* AgS2 [C2/m], at 300 K: r²SCAN+rVV10 grain-interior phonon thermal conductivity parallel to a at 100 nm grain size 1.4 W/(m·K), intragrain lattice thermal conductivity along b for a grain size of 100 nm 5.5 W/(m·K), phonon thermal conductivity in the c direction inside one 100 nm grain 0.89 W/(m·K)
* NaNd3GeS7 [#173], for T = 600 K: DFT-r2SCAN grain-interior phonon thermal conductivity parallel to a at 100 nm grain size 0.85 W/(m·K), intragrain lattice thermal conductivity along b for a grain size of 100 nm 0.85 W/(m·K), phonon thermal conductivity in the c direction inside one 100 nm grain 1.2 W/(m·K)
* BaSr7MnTi7O24 [#160], for T = 300 K: r²SCAN+U grain-interior phonon thermal conductivity parallel to a at 100 nm grain size 4.8 W/(m·K), intragrain lattice thermal conductivity along b for a grain size of 100 nm 4.8 W/(m·K), phonon thermal conductivity in the c direction inside one 100 nm grain 5.0 W/(m·K)
* KLi6TaO6 [#166], for T = 600 K: DFT-r2SCAN grain-interior phonon thermal conductivity parallel to a at 100 nm grain size 3.0 W/(m·K), intragrain lattice thermal conductivity along b for a grain size of 100 nm 3.0 W/(m·K), phonon thermal conductivity in the c direction inside one 100 nm grain 3.3 W/(m·K)
* IrWO6 [#14], for T = 300 K: DFT-r2SCAN (remark: metallic, and in good metals electrons carry most of the heat; the lattice part leaves out scattering by electrons, so may be too high) grain-interior phonon thermal conductivity parallel to a at 100 nm grain size 10 W/(m·K), intragrain lattice thermal conductivity along b for a grain size of 100 nm 11 W/(m·K), phonon thermal conductivity in the c direction inside one 100 nm grain 12 W/(m·K)
* Dy2OS2 [#14], for T = 600 K: DFT-r2SCAN grain-interior phonon thermal conductivity parallel to a at 100 nm grain size 1.4 W/(m·K), intragrain lattice thermal conductivity along b for a grain size of 100 nm 1.8 W/(m·K), phonon thermal conductivity in the c direction inside one 100 nm grain 1.6 W/(m·K)
* La3AsO3 [#12], for T = 300 K: DFT-r2SCAN grain-interior phonon thermal conductivity parallel to a at 100 nm grain size 1.5 W/(m·K), intragrain lattice thermal conductivity along b for a grain size of 100 nm 3.4 W/(m·K), phonon thermal conductivity in the c direction inside one 100 nm grain 1.4 W/(m·K)
* AgCu2NbSe4 [#111], for T = 600 K: r²SCAN+rVV10 grain-interior phonon thermal conductivity parallel to a at 100 nm grain size 1.3 W/(m·K), intragrain lattice thermal conductivity along b for a grain size of 100 nm 1.3 W/(m·K), phonon thermal conductivity in the c direction inside one 100 nm grain 0.89 W/(m·K)
* CsTiBr3 [C2/m], at 300 K: r²SCAN+U+rVV10 grain-interior phonon thermal conductivity parallel to a at 100 nm grain size 0.39 W/(m·K), intragrain lattice thermal conductivity along b for a grain size of 100 nm 0.41 W/(m·K), phonon thermal conductivity in the c direction inside one 100 nm grain 1.5 W/(m·K)
* Cs3Sr2UTe6 [#12], for T = 300 K: r²SCAN+rVV10 grain-interior phonon thermal conductivity parallel to a at 100 nm grain size 0.98 W/(m·K), intragrain lattice thermal conductivity along b for a grain size of 100 nm 0.83 W/(m·K), phonon thermal conductivity in the c direction inside one 100 nm grain 0.96 W/(m·K)
* double perovskite LiPr2OsO6, for T = 600 K: DFT-r2SCAN grain-interior phonon thermal conductivity parallel to a at 100 nm grain size 1.8 W/(m·K), intragrain lattice thermal conductivity along b for a grain size of 100 nm 1.4 W/(m·K), phonon thermal conductivity in the c direction inside one 100 nm grain 1.8 W/(m·K)
* SrCaSn [#62], for T = 300 K: DFT-r2SCAN grain-interior phonon thermal conductivity parallel to a at 100 nm grain size 1.4 W/(m·K), intragrain lattice thermal conductivity along b for a grain size of 100 nm 1.7 W/(m·K), phonon thermal conductivity in the c direction inside one 100 nm grain 1.5 W/(m·K)